First-principles data

Crystal & Space group & Theory & Remark & Result \\
\hline
VFeIrPt & Pmmm, No. 47 & MACE-MPA-0 (machine-learned potential) & - & shear modulus (Hill average) 141.7 GPa; Young's modulus (Hill average) 358.1 GPa; Poisson's ratio (Hill average) 0.263; longitudinal speed of sound in a polycrystal 5.423 km/s; transverse speed of sound in a polycrystal 3.073 km/s; elastic Debye temperature 425.5 K \\
ZrTiV$_{2}$N$_{2}$ & Pm, No. 6 & PET-OMat-S (machine-learned potential) & - & shear modulus (Hill average) 97.65 GPa; Young's modulus (Hill average) 250.9 GPa; Poisson's ratio (Hill average) 0.285; longitudinal speed of sound in a polycrystal 7.342 km/s; transverse speed of sound in a polycrystal 4.027 km/s; elastic Debye temperature 578.0 K \\
Ca$_{2}$Pd$_{2}$Ru$_{2}$Si$_{3}$Ge & C2, No. 5 & PET-OMat-S (machine-learned potential) & - & shear modulus (Hill average) 62.58 GPa; Young's modulus (Hill average) 157.7 GPa; highest zone-centre vibration of the computed cell 369.6 cm⁻¹; energy of mixing from CaPdRuGe2 and CaPdRuSi2 in the I-4m2 structure 0.264 meV/atom; Poisson's ratio (Hill average) 0.260; longitudinal speed of sound in a polycrystal 5.589 km/s \\
MnGaSn & I4mm, No. 107 & MACE-MPA-0 (machine-learned potential) & not the ground state; doubtful: it relaxed to a cell whose proportions differ from the given one's by over 8% & shear modulus (Hill average) 15.30 GPa; Young's modulus (Hill average) 41.98 GPa; elastic constant C11 64.99 GPa; elastic constant C12 53.50 GPa; elastic constant C13 45.81 GPa; elastic constant C33 72.58 GPa \\
Ba$_{3}$Sr$_{2}$CaSi$_{2}$Cl$_{4}$ & C2, No. 5 & DFT (PBEsol) & doubtful: it relaxed to a cell whose proportions differ from the given one's by over 8% & shear modulus (Hill average) 12.11 GPa; Young's modulus (Hill average) 31.13 GPa; highest zone-centre vibration of the computed cell 245.5 cm⁻¹; energy of mixing from Ba2SrSiCl2 and SrCa2SiCl2 in the Immm structure 5.870 meV/atom; Poisson's ratio (Hill average) 0.285; longitudinal speed of sound in a polycrystal 3.331 km/s \\
Ti$_{4}$PdInC$_{2}$ & P$\bar{6}$m2, No. 187 & PET-OMAD-S (machine-learned potential) & - & shear modulus (Hill average) 70.96 GPa; Young's modulus (Hill average) 183.4 GPa; elastic constant C11 268.4 GPa; elastic constant C12 87.41 GPa; elastic constant C13 86.27 GPa; elastic constant C33 266.4 GPa \\
antifluorite Na$_{2}$Se & - & DFT (PBEsol) & - & shear modulus (Hill average) 15.15 GPa; Young's modulus (Hill average) 37.83 GPa; elastic constant C11 45.58 GPa; elastic constant C12 14.81 GPa; elastic constant C44 15.00 GPa; highest zone-centre vibration of the computed cell 224.6 cm⁻¹ \\
Fe$_{4}$Sn$_{3}$ & I4/mmm, No. 139 & PET-OMat-S (machine-learned potential) & doubtful: the cell is unstable against strain in DFT & shear modulus (Hill average) 14.94 GPa; Young's modulus (Hill average) 40.73 GPa; elastic constant C11 114.7 GPa; elastic constant C12 48.45 GPa; elastic constant C13 24.46 GPa; elastic constant C33 57.77 GPa \\
LuZn2In & Fm-3m & PET-OMat-S (machine-learned potential) & - & shear modulus (Hill average) 22.52 GPa; Young's modulus (Hill average) 60.74 GPa; elastic constant C11 89.57 GPa; elastic constant C12 55.40 GPa; elastic constant C44 27.09 GPa; Poisson's ratio (Hill average) 0.348 \\
MgSnBi₂ & I4̄2d & PET-OMAD-S (machine-learned potential) & - & shear modulus (Hill average) 12.49 GPa; Young's modulus (Hill average) 33.38 GPa; elastic constant C11 44.12 GPa; elastic constant C12 29.18 GPa; elastic constant C13 28.05 GPa; elastic constant C33 45.82 GPa \\
MgCdSe2 & I-42d & r2SCAN meta-GGA & - & shear modulus (Hill average) 16.53 GPa; Young's modulus (Hill average) 44.73 GPa; elastic constant C11 62.94 GPa; elastic constant C12 44.50 GPa; elastic constant C13 44.52 GPa \\
AgCuCdSnS$_{4}$ & I$\bar{4}$, No. 82 & PET-OMat-S (machine-learned potential) & - & shear modulus (Hill average) 19.01 GPa; Young's modulus (Hill average) 51.28 GPa; elastic constant C11 68.74 GPa; elastic constant C12 46.40 GPa; elastic constant C13 50.42 GPa; elastic constant C33 77.55 GPa \\
PbGe$_{4}$SiN$_{8}$ & R3m, No. 160 & DFT (PBEsol) & - & shear modulus (Hill average) 143.9 GPa; Young's modulus (Hill average) 352.6 GPa; elastic constant C11 430.6 GPa; elastic constant C12 123.3 GPa; elastic constant C13 92.84 GPa \\
Li2YAlSe2S2 & C2 & MACE-MPA-0 (machine-learned potential) & - & shear modulus (Hill average) 12.06 GPa; Young's modulus (Hill average) 32.21 GPa; Poisson's ratio (Hill average) 0.335; longitudinal speed of sound in a polycrystal 4.038 km/s; transverse speed of sound in a polycrystal 2.010 km/s; elastic Debye temperature 231.3 K \\
BeCu$_{2}$SnS$_{4}$ & I$\bar{4}$2m, No. 121 & PET-OMAD-S (machine-learned potential) & - & shear modulus (Hill average) 33.66 GPa; Young's modulus (Hill average) 88.64 GPa; elastic constant C11 108.0 GPa; elastic constant C12 68.93 GPa; elastic constant C13 65.84 GPa; elastic constant C33 107.9 GPa \\
Ca$_{4}$Po$_{3}$Te & Pm$\bar{3}$m, No. 221 & PET-MAD-S 1.6 (machine-learned potential) & - & shear modulus (Hill average) 25.95 GPa; Young's modulus (Hill average) 63.62 GPa; highest zone-centre vibration of the computed cell 152.2 cm⁻¹; energy of mixing from CaPo and CaTe in the Fm-3m structure 2.573 meV/atom; Poisson's ratio (Hill average) 0.226; longitudinal speed of sound in a polycrystal 3.625 km/s \\
Be$_{3}$Zn$_{2}$Se$_{2}$Te$_{3}$ & R3m, No. 160 & PET-OMat-S (machine-learned potential) & - & shear modulus (Hill average) 31.82 GPa; Young's modulus (Hill average) 79.95 GPa; elastic constant C11 99.55 GPa; elastic constant C12 32.41 GPa; elastic constant C13 28.03 GPa; elastic constant C33 116.7 GPa \\
TaPt & P4/nmm, No. 129 & PET-OMat-S (machine-learned potential) & - & shear modulus (Hill average) 81.50 GPa; Young's modulus (Hill average) 218.3 GPa; elastic constant C11 290.9 GPa; elastic constant C12 238.6 GPa; elastic constant C13 163.6 GPa; elastic constant C33 325.0 GPa \\
YPdAl2 & Cmcm & SevenNet-l3i5 (machine-learned potential) & - & shear modulus (Hill average) 28.93 GPa; Young's modulus (Hill average) 78.90 GPa; Poisson's ratio (Hill average) 0.364; longitudinal speed of sound in a polycrystal 5.000 km/s; transverse speed of sound in a polycrystal 2.314 km/s; elastic Debye temperature 290.0 K \\
Nb5In & P4/mmm & PET-MAD-S 1.6 (machine-learned potential) & - & shear modulus (Hill average) 29.78 GPa; Young's modulus (Hill average) 82.91 GPa; elastic constant C11 178.7 GPa; elastic constant C12 104.1 GPa; elastic constant C13 104.6 GPa; elastic constant C33 167.5 GPa \\
Ga3AlN2P2 & Amm2 & DFT (PBEsol) & - & shear modulus (Hill average) 64.73 GPa; Young's modulus (Hill average) 164.6 GPa; Poisson's ratio (Hill average) 0.271; Vickers hardness (empirical estimate) 9.775 GPa; longitudinal speed of sound in a polycrystal 6.811 km/s; transverse speed of sound in a polycrystal 3.815 km/s \\
Mo$_{3}$WC$_{4}$ & Cm, No. 8 & PET-OMat-S (machine-learned potential) & - & shear modulus (Hill average) 98.57 GPa; Young's modulus (Hill average) 250.4 GPa; highest zone-centre vibration of the computed cell 620.8 cm⁻¹; energy of mixing from WC and MoC in the Cmcm structure -5.594 meV/atom; Poisson's ratio (Hill average) 0.270; longitudinal speed of sound in a polycrystal 5.744 km/s \\
AuRhS$_{2}$ & R$\bar{3}$m, No. 166 & SevenNet-l3i5 (machine-learned potential) & - & shear modulus (Hill average) 20.49 GPa; Young's modulus (Hill average) 57.73 GPa; elastic constant C11 116.5 GPa; elastic constant C12 74.27 GPa; elastic constant C13 97.04 GPa; elastic constant C33 271.0 GPa \\
AgCuHgGeSe$_{4}$ & I$\bar{4}$, No. 82 & DFT (PBEsol) & - & shear modulus (Hill average) 18.53 GPa; Young's modulus (Hill average) 50.50 GPa; elastic constant C11 78.30 GPa; elastic constant C12 54.44 GPa; elastic constant C13 53.73 GPa; elastic constant C33 70.84 GPa \\
CuPt-ordered Ga2PAs & R3m & PET-OMAD-S (machine-learned potential) & - & shear modulus (Hill average) 41.01 GPa; Young's modulus (Hill average) 103.3 GPa; elastic constant C11 134.6 GPa; elastic constant C12 44.85 GPa; elastic constant C13 35.38 GPa; elastic constant C33 142.9 GPa \\
Ti2Ni2Pd & C2/m & PET-OMat-S (machine-learned potential) & - & shear modulus (Hill average) 44.91 GPa; Young's modulus (Hill average) 123.0 GPa; highest zone-centre vibration of the computed cell 274.9 cm⁻¹; energy of mixing from Ti2Ni3 and Ti2Pd3 in the C2/m structure 24.19 meV/atom; Poisson's ratio (Hill average) 0.370; longitudinal speed of sound in a polycrystal 5.302 km/s \\
Cu$_{2}$PdZn$_{3}$ & P4/mmm, No. 123 & MACE-MPA-0 (machine-learned potential) & doubtful: the cell is unstable against strain in DFT & shear modulus (Hill average) 32.98 GPa; Young's modulus (Hill average) 90.40 GPa; elastic constant C11 125.1 GPa; elastic constant C12 113.5 GPa; elastic constant C13 108.9 GPa; elastic constant C33 133.3 GPa \\
YMoC$_{2}$ & P6$_{3}$/mmc, No. 194 & PET-MAD-S 1.6 (machine-learned potential) & - & shear modulus (Hill average) 137.5 GPa; Young's modulus (Hill average) 339.0 GPa; elastic constant C11 380.9 GPa; elastic constant C12 121.7 GPa; elastic constant C13 126.6 GPa; elastic constant C33 393.5 GPa \\
KLiGeF$_{6}$ & P312, No. 149 & DFT (PBEsol) & - & shear modulus (Hill average) 14.68 GPa; Young's modulus (Hill average) 37.74 GPa; elastic constant C11 55.08 GPa; elastic constant C12 22.03 GPa; elastic constant C13 17.70 GPa \\
MgAg$_{4}$Sn & F$\bar{4}$3m, No. 216 & MACE-MPA-0 (machine-learned potential) & - & shear modulus (Hill average) 18.22 GPa; Young's modulus (Hill average) 49.78 GPa; elastic constant C11 76.86 GPa; elastic constant C12 54.41 GPa; elastic constant C44 25.21 GPa; Poisson's ratio (Hill average) 0.366 \\
Mn$_{2}$PtNi$_{9}$ & P$\bar{3}$m1, No. 164 & PET-OMat-S (machine-learned potential) & - & shear modulus (Hill average) 86.68 GPa; Young's modulus (Hill average) 225.5 GPa; highest zone-centre vibration of the computed cell 276.8 cm⁻¹; energy of mixing from MnNi3 and PtNi3 in the Pm-3m structure 5.080 meV/atom; Poisson's ratio (Hill average) 0.300; longitudinal speed of sound in a polycrystal 5.529 km/s \\
BaTiF6 & Fm-3m & DFT (PBEsol) & - & shear modulus (Hill average) 15.55 GPa; Young's modulus (Hill average) 41.85 GPa; elastic constant C11 114.0 GPa; elastic constant C12 10.69 GPa; elastic constant C44 4.82 GPa \\